First-principles data

1. orthorhombic Sr₄FeSbO₈ (Cmmm, orthorhombic): r2SCAN+U m*_h,b 5.9 m_e, hole effective mass along a 6.2 m_e, hole effective mass along the c axis 8.7 m_e
2. monoclinic AgZn₅Al₄ (C2/m, monoclinic): r2SCAN ε_1 at 633 nm -28, imaginary part of the dielectric function at 633 nm 19
3. orthorhombic Ba₃Pt₄In₄ (Immm, orthorhombic): r2SCAN formation enthalpy -0.8 eV per atom
4. orthorhombic RuRh₆Pt₅ (Immm, orthorhombic): r2SCAN atomic volume 14 Å³/atom
5. rhombohedral Pb₂AsAt (R3̄m, rhombohedral): r2SCAN+rVV10 ε″ (interband, 0.5 eV) 2.1, ε″ (interband, 0.75 eV) 3.9, ε″ (interband, 1 eV) 5.8, ε″ (interband, 1.25 eV) 9.2, ε″ (interband, 1.5 eV) 12, ε″ (interband, 2 eV) 27
6. tetragonal Li₂EuHfF₈ (I4̄, tetragonal): r2SCAN absolute value of eQV_zz/h at the hafnium nucleus 72.2 MHz, highest NQR transition frequency for Hf 15.5 MHz
7. monoclinic GeSb₃Te₆ (P2₁/m, monoclinic): r2SCAN+rVV10 Te 5s electron count per atom (filled states) 1.9, band center ε_5s − E_F of occupied Te states -10.92 eV, Te 5p electron count per atom (filled states) 4.2, band center ε_5p − E_F of occupied Te states -2.43 eV
8. tetragonal Ru₄InSn₆ (I4̄2m, tetragonal): r2SCAN resistivity–mean free path product along the worst axis 71.1 ×10⁻¹⁶ Ω m²
9. tetragonal UFe₈Al₄ (I4/mmm, tetragonal): r2SCAN net magnetization 1.2 Bohr magnetons per atom
10. Li4MnFeO6 (C2): r2SCAN+U average Bader volume of Li 2.8 Å^3, average Bader volume of Mn 6.5 Å^3, average Bader volume of Fe 6.7 Å^3, average Bader volume of O 12.7 Å^3
11. Ca4Ni2Zn3 (C2/m): r2SCAN Ni 3d electron count per atom (filled states) 9.1, band center ε_3d − E_F of occupied Ni states -1.64 eV, Zn 3d electron count per atom (filled states) 10, band center ε_3d − E_F of occupied Zn states -7.27 eV
12. monoclinic Ta₂PtSe₄S₂ (C2/m, monoclinic): r2SCAN+rVV10 ratio of absorption cross-section to particle volume for a small sphere suspended in water at wavelengths of 400 to 700 nm 7.7 μm²/μm³, ratio of absorption cross-section to particle volume for a small sphere suspended in water at wavelengths of 700 to 1350 nm 5.2 μm²/μm³